{"formula": "Si(100)(2×1) with H–Si–Si–H dimers after taking up 5.1 × 10¹⁴ HF/cm²", "case": "recoil ejection of H from the surface, outward normal impulse on an outermost hydrogen atom bound to 1 surface silicon atom, recoil energy 4.345 eV, one trajectory in a 1.18 nm² simulation cell at 0 K", "xc": "r2SCAN molecular dynamics", "kinetic energy of the H along the normal (at 1.93 fs) [eV]": 3.44, "kinetic energy of the H along the normal (at 4.25 fs) [eV]": 1.94, "kinetic energy of the H along the normal (at 7.39 fs) [eV]": 0.89, "kinetic energy of the H along the normal (at 12.28 fs) [eV]": 0.41, "kinetic energy of the H along the normal (at 18.38 fs) [eV]": 0.24}